[optB88-vdW//r2SCAN+rVV10] a-SiO2 (4.1 OH/nm²), (tert-butylimido)tris(dimethylamido)tantalum adsorbed, 1.45 nm² cell (remark: not checked against measurements; one patch of a glass that a learned potential made; the slab has a lower form): molecular E_ads, negative for exothermic adsorption = -1.71 eV
[rev-vdW-DF2] reaction Ru(C6H6)(chd)(g) + 3 CH3OH(g) → Ru(s) + 2 cyclo[CH2CH2CH2CH2CHCH](g) + 3 HCHO(g), chd: 1,3-cyclohexadiene (remark: this method missed its lab check, putting depositions too far uphill): ΔE_el for the reaction = 0.18 eV, reaction free energy at 200 °C with each gas at 1 bar = -0.65 eV, reaction free energy at 300 °C with each gas at 1 bar = -0.79 eV, reaction free energy at 400 °C with each gas at 1 bar = -0.92 eV
[r2SCAN+rVV10] non-crystalline Si3N4 with 4.3 surface NH2 and 4.3 surface NH per square nanometer, reaction N-H* + Mo(NtBu)2(NMe2)2 → N-Mo(NtBu)2(NMe2)* + HNMe2 (Mo(NtBu)2(NMe2)2 = bis(tert-butylimido)bis(dimethylamido)molybdenum) at a full inhibitor layer of acetylacetone (enol) (bound by Hacac + NH2* → C5H7O2* + NH3; 3.4 per nm²), less one molecule per cell,, 1.16 nm² cell (remark: not checked against measurements; crowded by its periodic images; from a constrained structure, not a true saddle; its edge-sharing tetrahedra may be unusually reactive; one patch of a glass that a learned potential made; the slab has a lower form): transition-state energy relative to the adsorbed state = 3.25 eV
[r2SCAN ΔSCF on r2SCAN+rVV10 geometries] hydroxylated monoclinic HfO2(-111), with 2.3 terminal OH and 2.3 bridging OH per nm², surface O atom (bonded to 3 Hf, and to Si of the adsorbate; 1.0 Å below the adsorbate-free surface's top heavy atom) beside intact adsorbed SiH2(NHtBu)2, coverage 0.76 per nm² (remark: its lab check passed, but had no case like this): O 1s BE (vs. E_vac of the adsorbate-free surface, one-point calibration to experiment) = 536.02 eV, O 1s chemical shift referenced to the substrate's own O 1s line = 0.82 eV, initial-state part of BE(O 1s) − BE(substrate O 1s) = 0.47 eV, final-state contribution to the O 1s core-level shift relative to the substrate peak = 0.35 eV
[DFT-LDA] Nd-doped wurtzite AlN with Nd on 8.33% of cation sites, stress-free, one quasi-random Al44Nd4N48 cell, single domain (remark: the same calculation in r2SCAN+rVV10 missed its lab check): piezoelectric coefficient d33 = 7.5 pm/V, piezoelectric coefficient d31 = -3.3 pm/V, piezoelectric coefficient d15 = -4.4 pm/V, thin-film piezoelectric coefficient d33,f along c, substrate-clamped = 5.18 pm/V
[harmonic transition-state theory on r2SCAN+rVV10//rev-vdW-DF2] SiHI2(ads) → SiHI(ads) + I(ads) on Si-terminated CoSi2(111) (remark: the same calculation in rev-vdW-DF2 missed its lab check on barriers): log10 of the forward rate coefficient in s⁻¹ at 200 °C = 13.0, log10 of the forward rate coefficient in s⁻¹ at 300 °C = 13.1, log10 of the forward rate coefficient in s⁻¹ at 400 °C = 13.1, log10 of the reverse rate coefficient in s⁻¹ per surface site at 300 °C, for unit coverages of the reacting species = 7.2
[ωB97M-V//ωB97X-D3(BJ)] gas-phase dissociation Al(CH2Ph)Cl2⁻ → Al(CH2Ph)Cl⁻ + Cl (remark: not checked against measurements): reaction energy for dissociation at 0 K = 4.18 eV
[scalar-relativistic ωB97M-V] an isolated pair of neutral Y and Bi atoms, lowest electronic state found, head-on collision, by centre-of-mass energy (remark: not checked against measurements; lacks spin-orbit coupling, which matters here): r_min at 1 eV = 2.200 angstrom, r_min at 3 eV = 2.088 angstrom, r_min at 10 eV = 1.872 angstrom, r_min at 30 eV = 1.602 angstrom, r_min at 100 eV = 1.279 angstrom
[r2SCAN+rVV10//rev-vdW-DF2] step NH2* + O* → NH* + OH* on the Si-terminated (111) facet of the C54 phase of TiSi2 (remark: not checked against measurements): ΔE_rxn (species adsorbed separately) = 0.60 eV
[scalar-relativistic LDA] two-atom system of uncharged Os and Pb in free space, lowest electronic state found, spin-unrestricted (remark: unlike r2SCAN's): net number of unpaired spins at a separation of 0.45 Å = 0.00, net number of unpaired spins at a separation of 0.5 Å = 0.00, net number of unpaired spins at a separation of 1.6 Å = 0.00
[r2SCAN meta-GGA] InGaZnO4 (amorphous), In atom (bonded to 6 O; 3.62 Å from the defect) at interstitial H (charge -1; as a hydroxyl; nearest metals Ga at 2.3 Å, Ga at 2.4 Å, Ga at 2.7 Å, Zn at 2.7 Å and Zn at 2.7 Å) (remark: such values missed their lab check, which had only other elements; a learned potential made the glass; the structure isn't a minimum in HSE06; it may ionize in a larger cell; metals trap two of the electrons, and in HSE06 such forms are almost never as stable as charge +1; includes a lasting rearrangement of the glass): ¹¹⁵In NMR quadrupolar coupling parameter C_Q = -184 MHz, quadrupole asymmetry parameter η = 0.86
[r2SCAN-D4//ωB97X-D3(BJ)] the gas-phase dissociation SF2Br → SFBr + F (remark: not checked against measurements): BDE at 0 K = 2.48 eV
[HSE06 hybrid DFT] Ir3Ge7-type molybdenum antimonide, r2SCAN structure: product of bulk resistivity and electron mean free path, ρ₀λ, for constant mean free path = 23.9 ×10⁻¹⁶ Ω m²
[PBE0-D3(BJ)//ωB97X-D3(BJ)] electron attachment to an isolated GeH(NH2)3 molecule with dissociation into neutral GeH(NH2)2 and the NH2⁻ anion (remark: not checked against measurements): reaction threshold energy from thermochemistry at 0 K = 3.02 eV
[PBE0-D3(BJ)//ωB97X-D3(BJ)] gaseous SF3Br, name: bromotrifluorosulfur (remark: not checked against measurements): IP_vert = 11.56 eV, vertical electron affinity EA_v = 1.08 eV, adiabatic EA = 2.54 eV, E(neutral) − E(anion) at the anion's equilibrium geometry = 3.72 eV
[LAK on r2SCAN geometries] indium gallium oxide (amorphous, 2 In per 1 Ga), O atom (bonded to 2 In and 2 Ga; 2.80 Å from the defect) at an O vacancy holding one H (charge +1; as H on metal; the missing O was bonded to 1 In and 2 Ga; nearest metals Ga at 2.1 Å, Ga at 2.5 Å, In at 3.1 Å, Ga at 3.2 Å and Ga at 3.6 Å) (remark: such values missed their lab check; a learned potential made the glass): ¹⁷O QCC (C_Q) = -1.47 MHz
[DFT (PBEsol)] P segregant at the Σ3 (111)[1-10] STGB in bcc W, one solute atom per 0.70 nm² (remark: only its sign in r2SCAN was checked against measurements): Δ(2γ_int) per solute atom in the Rice-Wang model, solute at its most stable site on either fracture surface (negative = embrittling) = -0.71 eV
[r2SCAN meta-GGA] In2O3 (amorphous), O atom (bonded to 4 In; to 3 In without the defect; 3.08 Å from the defect) at an O vacancy (charge 0; the missing O was bonded to 4 In; nearest metals In at 1.6 Å, In at 1.8 Å, In at 2.2 Å, In at 2.5 Å and In at 3.6 Å) (remark: such values missed their lab check; a learned potential made the glass): ¹⁷O QCC (C_Q) = 2.97 MHz, quadrupole asymmetry parameter η = 0.33
[r2SCAN+rVV10] HCl adsorbed on AlN(10-10), with one NH2 on each top Al and one H on each top N, coverage 1.08 per nm², intact (remark: at best metastable, as a reacted form is lower in r2SCAN+rVV10): shortest adsorbate-surface Cl(ads)···H(surf) contact (non-bonded) = 2.72 angstrom, largest adsorption-induced change in Cl-H bond length = 0.005 angstrom
[r2SCAN meta-GGA] monolayer of MoS2, then modified (S replaced by O: 0.7 per nm²), recoil ejection of O from the surface, kick along the outward normal to the O atom, which has 3 O-Mo bonds to the surface and lies 0.54 Å below the highest atom, 1.40 nm² cell at 0 K: mean length of its O-Mo bonds to the surface (before the kick) = 2.07 Å, net Bader charge of the kicked oxygen atom prior to recoil = -0.94 e, average QTAIM charge of the Mo atoms directly bonded to it before the impulse = 1.25 e
[LAK on r2SCAN geometries] Si3Ge (P-4m2) doped with 7.5×10²⁰ cm⁻³ phosphorus (6.25% of the Ge sites), ordered alloy, periodic array of neutral dopants, at the undoped r2SCAN lattice, no spin-orbit coupling (remark: the same calculation in HSE06 missed its lab check): optical effective mass of the undoped host in the rigid-band approximation at the same electron concentration = 0.456 m_e, unscreened ħω_p (undoped host, rigid bands, same electron concentration) = 1.51 eV
[HSE06-D3(BJ)//r2SCAN+rVV10] LaF3(0001), reaction La* + F* + Sn(acac)2(g) → La(acac)* + SnF(acac)(g) at a top La atom (originally bonded to 9 F), 1.33 nm² cell (remark: not checked against measurements): energy of reaction for ligand uptake = -0.38 eV
[transition-state theory on optB88-vdW//r2SCAN+rVV10] clean (110) surface of molybdenum, reaction SiMe2(nOct)(NMe2) → C12H28NSi* + H* (by C-H scission; SiMe2(nOct)(NMe2) = (dimethylamino)dimethyl(octyl)silane), 1.54 nm² cell, gas at 10 Pa (remark: r2SCAN+rVV10 missed its lab check on sticking probabilities; assumes that the H is carried off; crowded by its periodic images): log10 of the net rate per site in s⁻¹ at 150 °C, ignoring competing reactions = 4.2, log10 of the net rate per site in s⁻¹ at 250 °C, ignoring competing reactions = 4.2, log10 of the net rate per site in s⁻¹ at 350 °C, ignoring competing reactions = 4.2, log10 of the net rate per site in s⁻¹ at 450 °C, ignoring competing reactions = 4.1
[DFT (PBEsol)] supported Cu_5 cluster on bare WC(0001), W-terminated, lowest form found, unreacted with the surface (remark: the same calculation in r2SCAN+rVV10 missed its lab check): energy released per atom when isolated adatoms aggregate into the cluster (positive if exothermic) = 0.26 eV, dissociation energy for loss of one atom as an isolated adatom = 0.42 eV, excess energy per atom relative to the bulk metal = 0.07 eV, E_b/n relative to isolated gas-phase atoms (positive = bound) = 4.01 eV, energy to split into supported clusters of 3 and 2 atoms = 0.68 eV
[rev-vdW-DF2] the reaction RhCl(PF3)2* → RhCl(PF3)* + PF3* on Si-terminated MnP-type RhSi(011) (axes b < a < c) (remark: it probably has a faster way to split): transition-state Rh–P bond length for the bond being broken = 2.94 angstrom, abs(ν_imag) at the TS, rigid slab = 51 cm⁻¹, net charge on the adsorbate at the saddle point (Bader partitioning) = -1.04 e, ZPE correction to the forward barrier = -0.01 eV
[r2SCAN+rVV10] barium-doped HfO2, antipolar orthorhombic phase (Pbca), 3.12% of cation sites doped, 1.56% of oxygen sites vacant as compensation, clamped to the polar phase's (111) plane at -3% biaxial strain, in its own lowest orientation, one quasi-random Hf31BaO63 cell (remark: not checked against measurements): energy relative to the polar orthorhombic Pca2_1 film = -39.9 meV per formula unit
[r2SCAN meta-GGA] germanium-doped Hf0.5Zr0.5O2 in the polar Pca2_1 phase, Ge on 3.12% of cation sites, stress-free, one quasi-random Zr16Hf15GeO64 cell, uniform polarization reversal with the polar and spacer layers swapping roles (remark: the same calculation in r2SCAN+rVV10 missed its lab check; another path to the same state is lower; real films switch at far lower fields): intrinsic E_c from the steepest slope of the path (forward) = 11.4 MV/cm, backward-switching intrinsic E_c, from the steepest gradient of the energy–polarization path = 11.3 MV/cm
[r2SCAN meta-GGA] diffusion of the Ni self-interstitial along the Σ7 (321)[-111] symmetric tilt grain boundary in CsCl-type NiAl (remark: not checked against measurements): migration energy barrier in the [-111] direction = 0.55 eV
[B3LYP-D4/C-PCM] transition state in the aqueous cleavage of the B-F bond of [BF3-F]⁻ by water, 3 further explicit waters, in pure water, direct path with no adduct; at this point: B-O forms and B-F breaks: interatomic distance r(B-F) for the bond to the departing group = 2.431 angstrom, imaginary-mode frequency ν_i (magnitude) = 233 cm⁻¹, bond-forming B–O distance = 2.270 angstrom, entering group–reaction centre–leaving group angle = 178 deg
[r2SCAN with a full core hole] a-InGaZnO (In:Ga:Zn = 4:1:1), O atom (neighbours Ga at 1.89 Å (which has 4 O), Zn at 2.08 Å (4 O), In at 2.14 Å (6 O), In at 2.40 Å (6 O)), defect-free, quenched sample 3, 1 eV broadening, energy scale calibrated to ZnO's measured peak (remark: such values missed their lab check; a learned potential made the glass): E_onset (O K-edge, σ = 0.25 Mb) = 532.38 eV, O K-edge XAS centroid (528–548 eV) = 538.14 eV, energy of the 1st of 2 peaks in the oxygen K-edge X-ray absorption spectrum = 534.4 eV, hν at the 2nd of 2 O K-edge absorption maxima = 540.6 eV
[r2SCAN-D4//ωB97X-D3(BJ)] the gas-phase protolysis Rh(C2H4)2(acac) + HCl → Rh(C2H4)2Cl + Hacac, Hacac: acetylacetone (enol), acac: acetylacetonate (remark: the same calculation in ωB97M-V missed its lab check on activation energies; the saddle lies below the separated products): enthalpy of activation at 298 K (singlet pathway, from separated reactants) = 12.6 kJ/mol
[LAK on r2SCAN geometries] indium zinc oxide (amorphous, 1 In per 1 Zn), O atom (bonded to 2 In and 2 Zn; 3.22 Å from the defect) at an O vacancy (charge 0; the missing O was bonded to 1 In and 3 Zn; nearest metals Zn at 1.5 Å, Zn at 1.7 Å, Zn at 1.7 Å, Zn at 2.7 Å and In at 3.0 Å) (remark: such values missed their lab check; a learned potential made the glass; it may ionize in a larger cell; includes a lasting rearrangement of the glass): ¹⁷O QCC (C_Q) = 2.22 MHz